* YBiO2Br2 in P4mm: r2SCAN+rVV10 formation energy -2.27 eV/atom
* Bi4PtPd5 in Pmm2, spin polarization neglected: r2SCAN formation energy -0.22 eV/atom
* RhCsCl3 in Pm-3m: r2SCAN+rVV10 formation energy -1.36 eV/atom
* As2TeSe2 in C2: r2SCAN+D4 formation energy -0.05 eV/atom